## InSe(0001) (P$\bar{6}$m2) with a PrMg(111) (Pm$\bar{3}$m) overlayer
r²SCAN+rVV10 results
remark: this method failed a lab check: work of separation
ideal work of separation: 1.37 J m⁻²